{"formula": "Ta4PdIr11", "sg": "P4/mmm", "case": "middle pair", "xc": "MACE-MPA-0 (machine-learned potential)", "pair interaction energy (negative = attractive) [eV]": 0.028}
{"formula": "Ag4Cu4Ti2SeS7", "sg": "Cm", "case": "middle pair", "xc": "PBEsol", "pair interaction energy (negative = attractive) [eV]": -0.021}
{"formula": "Zr6V5BiC2", "sg": "#160", "case": "middle dopant pair", "xc": "PBEsol", "remark": "doubtful: the reference from which the result counts may be unsound", "pair interaction energy (negative = attractive) [eV]": 0.024}
{"formula": "Cd6Hg2PS7", "sg": "#35", "case": "middle dopant pair", "xc": "r2SCAN+D3(BJ)-ATM", "remark": "doubtful: it includes the strain energy of another functional's geometry", "pair interaction energy (negative = attractive) [eV]": 0.009}
{"formula": "Y2Sc2CdIn11", "sg": "#107", "case": "middle dopant pair", "xc": "MACE-MPA-0 (machine-learned potential)", "pair interaction energy (negative = attractive) [eV]": -0.080}
{"formula": "Gd2Nb2PO7", "sg": "#1", "case": "pair in the close arrangement", "xc": "HISS", "remark": "doubtful: it includes the strain energy of another functional's geometry", "pair interaction energy (negative = attractive) [eV]": -3.907}
{"formula": "Mg7AlPt4", "sg": "#5", "case": "middle dopant pair", "xc": "PBEsol", "remark": "doubtful: the cell, or its vacuum, may be too small for this result", "pair interaction energy (negative = attractive) [eV]": 0.036}
{"formula": "In4Al7GeP12", "sg": "#1", "case": "pair in the close arrangement", "xc": "HSE06", "remark": "doubtful: the reference from which the result counts may be unsound", "pair interaction energy (negative = attractive) [eV]": -0.385}
{"formula": "ordered CaLaAg4Si3.5Ge0.5", "sg": "#139", "case": "pair in the close arrangement", "xc": "HSE06", "remark": "doubtful: it includes the strain energy of another functional's geometry", "pair interaction energy (negative = attractive) [eV]": -0.023}
{"formula": "V9Zn2Si16", "sg": "#1", "case": "pair in the close arrangement", "xc": "PET-OMat-S (machine-learned potential)", "pair interaction energy (negative = attractive) [eV]": -0.041}
{"formula": "SrHf14Si9", "sg": "#8", "case": "pair in the close arrangement", "xc": "HSE06", "remark": "doubtful: it includes the strain energy of another functional's geometry", "pair interaction energy (negative = attractive) [eV]": -0.468}
{"formula": "LuTi7Co8", "sg": "#227", "case": "widely separated impurity pair", "xc": "SevenNet-l3i5 (machine-learned potential)", "pair interaction energy (negative = attractive) [eV]": 0.261}
{"formula": "Ta6VMo5C2N6", "sg": "P4mm", "case": "middle pair", "xc": "HISS", "remark": "doubtful: it includes the strain energy of another functional's geometry", "pair interaction energy (negative = attractive) [eV]": -0.076}
{"formula": "Ru5PdGa5Pb", "sg": "#5", "case": "pair in the close arrangement", "xc": "PET-MAD-S 1.6 (machine-learned potential)", "pair interaction energy (negative = attractive) [eV]": -0.060}
{"formula": "Ba7YAu2Ga2", "sg": "Imma", "case": "far pair", "xc": "r2SCAN", "remark": "doubtful", "pair interaction energy (negative = attractive) [eV]": 0.197}
{"formula": "Ta9MoNb2C6", "sg": "#8", "case": "pair in the close arrangement", "xc": "r2SCAN", "remark": "doubtful: the reference from which the result counts may be unsound", "pair interaction energy (negative = attractive) [eV]": 0.079}
{"formula": "Se18S8I", "sg": "#1", "case": "widely separated impurity pair", "xc": "r2SCAN+D3(BJ)", "remark": "doubtful", "pair interaction energy (negative = attractive) [eV]": -0.250}
{"formula": "ordered ZnS0.2Te0.1Se0.7", "sg": "#1", "case": "pair in the close arrangement", "xc": "PBEsol", "remark": "doubtful: the cell, or its vacuum, may be too small for this result", "pair interaction energy (negative = attractive) [eV]": -0.005}
{"formula": "Be13AsTe12", "sg": "P1", "case": "close pair", "xc": "GFN1-xTB (tight binding)", "remark": "doubtful: it relaxed to a cell whose proportions differ from the given one's by over 8%", "pair interaction energy (negative = attractive) [eV]": -0.101}
{"formula": "Ni11AsSi4", "sg": "Ama2", "case": "far pair", "xc": "OFR2", "remark": "doubtful: it includes the strain energy of another functional's geometry", "pair interaction energy (negative = attractive) [eV]": 0.267}
{"formula": "Fe9ReGe8", "sg": "#189", "case": "widely separated impurity pair", "xc": "MACE-MPA-0 (machine-learned potential)", "pair interaction energy (negative = attractive) [eV]": 0.029}
{"formula": "Sc2Mo2Cr7Co", "sg": "#4", "case": "middle dopant pair", "xc": "LDA", "remark": "doubtful: it includes the strain energy of another functional's geometry", "pair interaction energy (negative = attractive) [eV]": -0.140}
{"formula": "Ti7AgC8", "sg": "#123", "case": "widely separated impurity pair", "xc": "GFN1-xTB (tight binding)", "pair interaction energy (negative = attractive) [eV]": 0.097}
{"formula": "Bi6S11I", "sg": "#1", "case": "middle dopant pair", "xc": "PBEsol+D3(BJ)", "remark": "doubtful: it includes the strain energy of another functional's geometry", "pair interaction energy (negative = attractive) [eV]": -0.829}
{"formula": "ordered Cu2ZnSiTe0.5Se3.5", "sg": "#1", "case": "pair in the close arrangement", "xc": "HSE06", "remark": "doubtful: the reference from which the result counts may be unsound", "pair interaction energy (negative = attractive) [eV]": 0.145}
{"formula": "IrPt11Ag4", "sg": "#40", "case": "widely separated impurity pair", "xc": "r2SCAN+SOC", "remark": "doubtful: it includes the strain energy of another functional's geometry", "pair interaction energy (negative = attractive) [eV]": -0.012}
{"formula": "Ag9Ga2Sn16", "sg": "#8", "case": "widely separated impurity pair", "xc": "optPBE-vdW", "remark": "doubtful: it includes the strain energy of another functional's geometry", "pair interaction energy (negative = attractive) [eV]": -0.143}
{"formula": "Hf4Zn5GaAl6", "sg": "#8", "case": "pair in the close arrangement", "xc": "r2SCAN+SOC", "remark": "doubtful: it includes the strain energy of another functional's geometry", "pair interaction energy (negative = attractive) [eV]": 0.051}
{"formula": "Ca6GaAu7", "sg": "#1", "case": "middle dopant pair", "xc": "HSE06", "remark": "doubtful: it includes the strain energy of another functional's geometry", "pair interaction energy (negative = attractive) [eV]": -0.222}
{"formula": "Ti4Ag2Al9Fe", "sg": "#8", "case": "pair in the close arrangement", "xc": "r2SCAN", "remark": "doubtful", "pair interaction energy (negative = attractive) [eV]": 0.541}
{"formula": "Ta3Re3S11Cl", "sg": "#1", "case": "pair in the close arrangement", "xc": "optB88-vdW", "remark": "doubtful: it includes the strain energy of another functional's geometry", "pair interaction energy (negative = attractive) [eV]": 0.660}
{"formula": "Ca5H5BrCl9", "sg": "P1", "case": "middle pair", "xc": "r2SCAN", "remark": "doubtful: it includes the strain energy of another functional's geometry", "pair interaction energy (negative = attractive) [eV]": -0.001}